Simulation summary

r²SCAN on HSE06 geometries predicts that a gallium–copper defect pair (Ga_{Zn}–Cu_{Zn}) in ZnO (charge +1, spin 1/2, about C1 symmetry, nucleus: O with 1 Cu at 1.92 Å and 3 Zn at 1.96 to 2.00 Å, 1.92 Å from the atom with the most spin) (remark: in a test radical the isotropic part was over 25% off the all-electron value) has an isotropic ¹⁷O hyperfine constant A_iso of -16.7 MHz and an anisotropic ¹⁷O hyperfine coupling constant b (A∥ = a + 2b) of -12.4 MHz.
PBEsol on HSE06 geometries gives a gallium-on-zirconium substitution in monoclinic ZrO2 (charge +2, spin 3/2, about C1 symmetry, nucleus: O with 3 Zr at 2.18 to 2.24 Å, 2.62 Å from the atom with the most spin) (remark: a lower, rearranged state exists) an isotropic ¹⁷O hyperfine constant A_iso of -7.83 MHz, an anisotropic ¹⁷O hyperfine coupling constant b (A∥ = a + 2b) of -28.0 MHz, a ¹⁷O quadrupolar coupling constant C_Q of -8.15 MHz and a net unpaired spin inside the atomic Voronoi polyhedron of 0.556 electrons.
r²SCAN on HSE06 geometries gives a lithium-on-magnesium substitution in MgO (charge 0, spin 1/2, about C4v symmetry, nucleus: O with 5 Mg at 2.06 to 2.09 Å and 1 Li at 2.15 Å, 3.0 Å from the atom with the most spin, mean of 4 alike) (remark: HSE06, which gave the structure, may spread the hole too far; in a test radical the isotropic part was over 25% off the all-electron value) an isotropic ¹⁷O hyperfine constant A_iso of -5.05 MHz and an anisotropic ¹⁷O hyperfine coupling constant b (A∥ = a + 2b) of -7.76 MHz.
PBEsol on HSE06 geometries predicts that a scandium–carbon defect pair (Sc_{Hf}–C_{O}) in m-HfO2 (charge 0, spin 1/2, on the O site with 3 Hf at a mean 2.08 Å, about C1 symmetry, nucleus: O with 3 Hf at 2.04 to 2.11 Å, 2.73 Å from the atom with the most spin) has an isotropic ¹⁷O hyperfine constant A_iso of -10.3 MHz, an anisotropic ¹⁷O hyperfine coupling constant b (A∥ = a + 2b) of -6.72 MHz, a ¹⁷O quadrupolar coupling constant C_Q of 0.74 MHz and a net unpaired spin inside the atomic Voronoi polyhedron of 0.045 electrons.
HSE06 hybrid DFT predicts that Hf on Ga's site next to Mg on Ga's site in beta-Ga2O3 [C2/m] (charge +1, spin 1/2, on the Ga site with 6 O at a mean 2.00 Å and the Ga site with 6 O at a mean 2.00 Å, about C1 symmetry, nucleus: O with 2 Ga at 1.81 to 1.82 Å and 1 Mg at 1.98 Å, 2.89 Å from the atom with the most spin) has an isotropic ¹⁷O hyperfine constant A_iso of -4.66 MHz, an anisotropic ¹⁷O hyperfine coupling constant b (A∥ = a + 2b) of -4.85 MHz, a ¹⁷O quadrupolar coupling constant C_Q of 5.66 MHz, an asymmetry of the EFG tensor of 0.53, a net unpaired spin inside the atomic Voronoi polyhedron of 0.026 electrons and a net s-electron spin within the atom's projector augmented-wave sphere of 0.001 electrons.
r²SCAN on HSE06 geometries gives a silicon–lanthanum defect pair (Si_{Hf}–La_{Zr}) in ordered Hf0.5Zr0.5O2 [No. 7] (polar orthorhombic phase, Hf and Zr in alternate (001) planes, charge 0, spin 1/2, about C1 symmetry, nucleus: O with 2 Hf at 2.09 to 2.22 Å, 1 O at 2.19 Å and 1 Zr at 2.20 Å, 2.19 Å from the atom with the most spin) (remark: a lower, rearranged state exists; in a test radical the isotropic part was over 25% off the all-electron value) an isotropic ¹⁷O hyperfine constant A_iso of -80.0 MHz and an anisotropic ¹⁷O hyperfine coupling constant b (A∥ = a + 2b) of -58.8 MHz.
HSE06 hybrid DFT gives an iron-on-yttrium substitution in C-type Y2O3 (charge +1, spin 2, on the Y site with 6 O at a mean 2.28 Å, about Ci symmetry, nucleus: O with 1 Fe at 1.94 Å and 3 Y at 2.37 to 2.43 Å, 1.94 Å from the atom with the most spin, mean of 2 alike) an isotropic ¹⁷O hyperfine constant A_iso of -4.33 MHz, an anisotropic ¹⁷O hyperfine coupling constant b (A∥ = a + 2b) of 3.79 MHz, a ¹⁷O quadrupolar coupling constant C_Q of -5.73 MHz, an asymmetry of the EFG tensor of 0.12, a net unpaired spin inside the atomic Voronoi polyhedron of -0.003 electrons and a net s-electron spin within the atom's projector augmented-wave sphere of 0.002 electrons.
HSE06 hybrid DFT gives a zinc–zinc defect pair (Zn_{Al}–Zn_{Al}) in alpha-Al2O3 (charge 0, spin 1, about Ci symmetry, nucleus: O with 3 Al at 1.83 to 1.94 Å and 1 Zn at 1.93 Å, 2.82 Å from the atom with the most spin, mean of 2 alike) (remark: HSE06, which gave the structure, may spread the hole too far) an isotropic ¹⁷O hyperfine constant A_iso of -5.14 MHz, an anisotropic ¹⁷O hyperfine coupling constant b (A∥ = a + 2b) of -6.40 MHz, a ¹⁷O quadrupolar coupling constant C_Q of 3.04 MHz, an asymmetry of the EFG tensor of 0.74, a net unpaired spin inside the atomic Voronoi polyhedron of 0.071 electrons and a net s-electron spin within the atom's projector augmented-wave sphere of 0.002 electrons.
DD-PBE0 on HSE06 geometries predicts that an antimony-on-lanthanum substitution in A-La2O3 (charge +1, spin 1/2, about C3v symmetry, nucleus: O with 5 La at 2.44 to 2.82 Å, 3.21 Å from the atom with the most spin, mean of 3 alike) (remark: this charge is never the stable one) has an isotropic ¹⁷O hyperfine constant A_iso of -7.60 MHz, an anisotropic ¹⁷O hyperfine coupling constant b (A∥ = a + 2b) of -4.05 MHz, a ¹⁷O quadrupolar coupling constant C_Q of 0.90 MHz and a net unpaired spin inside the atomic Voronoi polyhedron of 0.030 electrons.
r²SCAN on HSE06 geometries gives a vacancy–oxygen defect pair (V_{In}–O_{P}) in InP (charge -1, spin 1/2, about Cs symmetry, nucleus: O with 3 In at 2.18 Å, part of the defect, 4.82 Å from the atom with the most spin) (remark: in a test radical the isotropic part was over 25% off the all-electron value) an isotropic ¹⁷O hyperfine constant A_iso of 0.30 MHz and an anisotropic ¹⁷O hyperfine coupling constant b (A∥ = a + 2b) of -0.14 MHz.
PBEsol on HSE06 geometries predicts that a potassium–magnesium defect pair (K_{i}–Mg_{Si}) in alpha-quartz SiO2 (charge 0, spin 1/2, about C1 symmetry, nucleus: O with 1 Si at 1.61 Å, 1 Mg at 2.03 Å and 1 K at 2.43 Å, 2.37 Å from the atom with the most spin) (remark: HSE06, which gave the structure, may spread the hole too far) has an isotropic ¹⁷O hyperfine constant A_iso of -53.4 MHz, an anisotropic ¹⁷O hyperfine coupling constant b (A∥ = a + 2b) of -54.2 MHz, a ¹⁷O quadrupolar coupling constant C_Q of -5.74 MHz and a net unpaired spin inside the atomic Voronoi polyhedron of 0.358 electrons.
r²SCAN on HSE06 geometries predicts that In on Sn's site next to In on Sn's site in rutile SnO2 [P42/mnm] (charge 0, spin 1, about Cs symmetry, nucleus: O with 2 Sn at 2.16 to 2.18 Å and 1 In at 2.30 Å, 3.33 Å from the atom with the most spin) (remark: in a test radical the isotropic part was over 25% off the all-electron value) has an isotropic ¹⁷O hyperfine constant A_iso of -42.2 MHz and an anisotropic ¹⁷O hyperfine coupling constant b (A∥ = a + 2b) of -53.8 MHz.
DD-PBE0 on HSE06 geometries predicts that an yttrium–aluminum defect pair (Y_{Ge}–Al_{Ge}) in α-quartz GeO2 [No. 152] (charge -1, spin 1/2, about C1 symmetry, nucleus: O with 1 Ge at 1.71 Å and 1 Al at 1.72 Å, 2.62 Å from the atom with the most spin) has an isotropic ¹⁷O hyperfine constant A_iso of -9.71 MHz, an anisotropic ¹⁷O hyperfine coupling constant b (A∥ = a + 2b) of -8.37 MHz, a ¹⁷O quadrupolar coupling constant C_Q of -5.72 MHz and a net unpaired spin inside the atomic Voronoi polyhedron of 0.044 electrons.
DD-PBE0 on HSE06 geometries gives a gallium–aluminum defect pair (Ga_{Ti}–Al_{Ti}) in rutile (TiO2) (charge -1, spin 1/2, about C1 symmetry, nucleus: O with 1 Al at 1.96 Å, 1 Ga at 2.06 Å and 1 Ti at 2.19 Å, with the most spin) (remark: this charge is never the stable one) an isotropic ¹⁷O hyperfine constant A_iso of -42.9 MHz, an anisotropic ¹⁷O hyperfine coupling constant b (A∥ = a + 2b) of -123 MHz, a ¹⁷O quadrupolar coupling constant C_Q of -12.7 MHz and a net unpaired spin inside the atomic Voronoi polyhedron of 0.823 electrons.
PBEsol on HSE06 geometries gives an antimony-on-hafnium substitution in HfSiO4 [No. 141] (charge 0, spin 1/2, about D2d symmetry, nucleus: O with 1 Si at 1.62 Å, 1 Hf at 2.11 Å and 1 Sb at 2.31 Å, 2.31 Å from the atom with the most spin, mean of 4 alike) (remark: this charge is never the stable one) an isotropic ¹⁷O hyperfine constant A_iso of -16.2 MHz, an anisotropic ¹⁷O hyperfine coupling constant b (A∥ = a + 2b) of -8.69 MHz, a ¹⁷O quadrupolar coupling constant C_Q of 3.05 MHz and a net unpaired spin inside the atomic Voronoi polyhedron of 0.056 electrons.
DD-PBE0 on HSE06 geometries gives a hydrogen–lanthanum defect pair (H_{i}–La_{Zr}) in zircon-type ZrSiO4 (charge +2, spin 1, about C1 symmetry, nucleus: O with 1 Si at 1.64 Å and 2 Zr at 2.15 to 2.79 Å, with the most spin) (remark: the defect's images may have set the spin's place) an isotropic ¹⁷O hyperfine constant A_iso of -19.8 MHz, an anisotropic ¹⁷O hyperfine coupling constant b (A∥ = a + 2b) of -52.3 MHz, a ¹⁷O quadrupolar coupling constant C_Q of -11.7 MHz and a net unpaired spin inside the atomic Voronoi polyhedron of 0.651 electrons.